* tetragonal Ni₃Cu₄Zn intermetallic [P4mm]: r2SCAN (remark: the magnetic order is undecided) maximum local magnetic moment 0.36 μ_B, μ_0M_s 0.12 T, magnitude of the spin polarisation of the Fermi-level density of states 53 %, energy change from FM to the most stable non-FM ordering 1 meV per magnetic atom
* orthorhombic Sc₄CP₂ [Pbam]: r2SCAN (remark: the magnetic order is undecided) maximum local magnetic moment 0.16 μ_B, μ_0M_s 0.11 T, magnitude of the spin polarisation of the Fermi-level density of states 3 %
* MgCoTi(PO4)3 [R3c]: r2SCAN+U maximum local magnetic moment 3.05 μ_B, μ_0M_s 0.00 T, energy change from FM to the most stable non-FM ordering -27 meV per magnetic atom
* CaCo2Tc2O8 [Imm2]: r2SCAN+U (remark: the magnetic order is undecided) maximum local magnetic moment 2.53 μ_B, μ_0M_s 0.29 T
* orthorhombic MnIn₂F₆ (manganese indium fluoride) [Imma]: r2SCAN+U maximum local magnetic moment 4.22 μ_B, μ_0M_s 0.00 T, energy change from FM to the most stable non-FM ordering -7 meV per magnetic atom
* hexagonal Ti₂Ge (titanium germanide) [P6₃/mmc]: r2SCAN maximum local magnetic moment 0.41 μ_B, μ_0M_s 0.00 T, magnitude of the spin polarisation of the Fermi-level density of states 0.00 %, energy change from FM to the most stable non-FM ordering -7 meV per magnetic atom
* orthorhombic TlFeMo₂O₈ (thallium iron molybdenum oxide) [Pnma]: r2SCAN+U maximum local magnetic moment 4.03 μ_B, μ_0M_s 0.00 T, energy change from FM to the most stable non-FM ordering -3 meV per magnetic atom
* hexagonal chromium arsenide [P6₃/mmc]: r2SCAN maximum local magnetic moment 2.83 μ_B, energy change from FM to the most stable non-FM ordering -25 meV per magnetic atom; vs experiment: CrAs (MnP type, Pnma): ordered moment = 1.67 μB (for Cr, double helix)